{"formula": "Sn3SSe3Te2", "sg": "P3m1", "xc": "HSE06+D3(BJ)", "remark": "doubtful: the average over energy may be far from the value at the Fermi level itself, and can even change the other way", "density of states within about 0.2 eV of the Fermi level [states/eV per atom]": 0.100}
{"formula": "Ca₂V₂O₇", "sg": "P-1, triclinic", "case": "uniaxial ε_[010] = +3%, ε_⊥ = 0", "xc": "GGA-PBEsol", "remark": "without LO-TO splitting", "highest zone-center phonon frequency [cm-1]": 907}
{"formula": "BeZnSe₂", "sg": "P-4m2, tetragonal", "case": "ε_[001] = +2%, uniaxial", "xc": "r2SCAN meta-GGA", "energy relative to the unstrained cell [meV/atom]": 1.805, "uniaxial stress, positive in tension [GPa]": 1.513}
{"formula": "WTi₃Si₃Ge", "sg": "Pm, monoclinic", "xc": "GGA-PBEsol", "bulk modulus [GPa]": 161}
{"formula": "Zr₂ReRh", "sg": "P4/mmm, tetragonal", "xc": "HSE06 hybrid DFT", "formation energy [eV/atom]": -0.76}
{"formula": "Ag2Cu2BiSb", "sg": "P-4m2", "xc": "HISS", "calculated band gap [eV]": 0.00}
{"formula": "Ca₂AuP", "sg": "Fm-3m, cubic", "xc": "B1WC", "calculated band gap [eV]": 0.83}
{"formula": "Ag₂AlBSe₄", "sg": "I-4, tetragonal", "xc": "GGA-PBEsol", "bulk modulus [GPa]": 72}
{"formula": "Ni₂Ga₂Sn", "sg": "P-3m1, trigonal", "case": "(0001) in-plane biaxial strain of -1.5%", "xc": "r2SCAN+SOC", "density of states within about 0.2 eV of the Fermi level [states/eV per atom]": 0.237, "mean in-plane stress, positive in tension [GPa]": -3.420}
{"formula": "Co₃In₂Ge", "sg": "Cmmm, orthorhombic", "xc": "vdW-DF2", "volume [Å³/atom]": 16.0}
{"formula": "Cd2HgSTe2", "sg": "Cm", "xc": "TASK", "mean electron effective mass [m_e]": 0.11}
{"formula": "ScTaO4", "sg": "I-4m2", "xc": "DD-PBE0", "calculated band gap [eV]": 4.88}
{"formula": "Ca₂PbSnO₆", "sg": "P2₁/c, monoclinic", "xc": "MACE-MPA-0 (machine-learned potential)", "shear modulus (Hill average) [GPa]": 62.37, "Young's modulus (Hill average) [GPa]": 162.0, "highest zone-centre vibration of the computed cell [cm⁻¹]": 633.5, "Poisson's ratio (Hill average)": 0.298, "longitudinal speed of sound in a polycrystal [km/s]": 5.932, "transverse speed of sound in a polycrystal [km/s]": 3.179}
{"formula": "In₂Al₂P₃Sb", "sg": "Pmm2, orthorhombic", "xc": "r2SCAN meta-GGA", "lowest optical phonon at the zone centre (negative if imaginary) [cm⁻¹]": 50.20, "mean lattice thermal conductivity at 300 K [W/(m K)]": 18.11, "mean lattice thermal conductivity at 300 K with a single isotope of each element [W/(m K)]": 18.21}
{"formula": "MgZn₃S₂Se₂", "sg": "R-3m, rhombohedral", "xc": "GGA-PBEsol", "volume [Å³/atom]": 17.5}
{"formula": "HfAuZn₂", "sg": "F-43m, cubic", "xc": "GGA-PBEsol", "electron-phonon coupling constant λ": 0.595, "electrons' mean free path at 300 K [nm]": 4.862}
{"formula": "Mg2HfIn", "sg": "P4/mmm", "xc": "PET-OMat-S (machine-learned potential)", "bulk modulus [GPa]": 65}
{"formula": "stannite-type Cu₂HgSnS₄", "case": "(001) in-plane biaxial strain of -1.5%", "xc": "r2SCAN meta-GGA", "strain normal to the (001) plane [%]": 2.034}
{"formula": "Bi₂ScAlO₆", "sg": "R3, rhombohedral", "xc": "Hartree-Fock", "remark": "doubtful", "bulk modulus [GPa]": 102}
{"formula": "SrCo2In2", "sg": "I4/mmm", "xc": "BEEF-vdW", "volume [Å³/atom]": 21.3}
{"formula": "LiFeBr4", "sg": "Cmmm", "xc": "PBE0", "highest zone-centre vibration of the computed cell [cm⁻¹]": 347.8}
{"formula": "LiScAuAl", "sg": "F-43m, cubic", "xc": "HSE06 hybrid DFT", "lowest optical phonon at the zone centre (negative if imaginary) [cm⁻¹]": 176.2}
{"formula": "SrPdAu4", "sg": "P-6m2", "xc": "HSE06 hybrid DFT", "elastic constant C33 [GPa]": 190.2, "elastic constant C44 [GPa]": 33.36, "Poisson's ratio (Hill average)": 0.330, "longitudinal speed of sound in a polycrystal [km/s]": 3.448, "transverse speed of sound in a polycrystal [km/s]": 1.739, "elastic Debye temperature [K]": 210.8}
{"formula": "ZnSc₂SnN₄", "sg": "I-4, tetragonal", "xc": "r2SCAN+D3(BJ)", "remark": "without LO-TO splitting", "highest zone-center phonon frequency [cm-1]": 646}
{"formula": "BaLaNO", "sg": "R3m", "case": "+1.5% biaxial strain in the (10-10) plane, other dimensions held", "xc": "HSE06 hybrid DFT", "remark": "without LO-TO splitting", "highest zone-center phonon frequency [cm-1]": 446}
{"formula": "Ir₃Ga", "sg": "I4/mcm, tetragonal", "xc": "PET-OMAD-S (machine-learned potential)", "elastic constant C44 [GPa]": 113.3, "Poisson's ratio (Hill average)": 0.320, "longitudinal speed of sound in a polycrystal [km/s]": 4.826, "transverse speed of sound in a polycrystal [km/s]": 2.483, "elastic Debye temperature [K]": 343.1}
{"formula": "TiNbSb", "sg": "I4mm, tetragonal", "xc": "r2SCAN meta-GGA", "resistivity from phonons at 300 K (in the basal plane) [μΩ cm]": 31.34, "resistivity from phonons at 300 K (along c) [μΩ cm]": 22.79, "electron-phonon coupling constant λ": 0.365, "electrons' mean free path at 300 K [nm]": 6.076}
{"formula": "RuPdZn2", "sg": "Fm-3m", "xc": "MACE-MPA-0 (machine-learned potential)", "bulk modulus [GPa]": 144}
{"formula": "TaNb₂Ru₂N₅", "sg": "P3m1, trigonal", "xc": "optB88-vdW", "density of states within about 0.2 eV of the Fermi level [states/eV per atom]": 0.851}
{"formula": "Mg₂Hg₂SSe₃", "sg": "P3m1, trigonal", "xc": "r2SCAN meta-GGA", "density [g/cm³]": 5.525, "mean distance to the nearest neighbour [Å]": 2.560, "lattice constant a [Å]": 4.257, "lattice constant c [Å]": 13.77, "mean distance from the Mg site to its 4 nearest neighbours [Å]": 2.563}
{"formula": "LiGaSn", "sg": "Fmmm, orthorhombic", "xc": "BLYP", "density of states within about 0.2 eV of the Fermi level [states/eV per atom]": 0.268}
{"formula": "GeS2", "sg": "P3121", "case": "+0.75% biaxial strain in the (0001) plane", "xc": "HISS", "lowest optical phonon at the zone centre (negative if imaginary) [cm⁻¹]": 53.05}